Computed values

| Compound | Case | Theory | Remark | Lower limit of log10 of the uptake rate on TiSi2(001) over that on SiO2 (250 °C) | Lower limit of log10 of the uptake rate on TiSi2(001) over that on SiO2 (350 °C) | Upper limit of log10 of the uptake rate on TiSi2(001) over that on SiO2 (250 °C) | Upper limit of log10 of the uptake rate on TiSi2(001) over that on SiO2 (350 °C) |
|---|---|---|---|---|---|---|---|
| bare C54-TiSi2(001) versus amorphous SiO2 with 4.1 OH per nm² | initial uptake of tricarbonyl(trimethylenemethane)ruthenium with no inhibitor, precursor at 10 Pa | transition-state theory on rev-vdW-DF2//r2SCAN+rVV10 (no better than guessing on published processes) | this method missed its lab check on sticking probabilities; first steps on ideal surfaces, not a film's selectivity; one patch of a glass that a learned potential made; the limits are for a further step that takes 1 s or no time; the reference surface relaxed to a lower form; the slab has a lower form; this approach missed its lab check on selectivity; uptake on TiSi2(001) may be too high | 7.9 | 7.5 | 10.3 | 11.6 |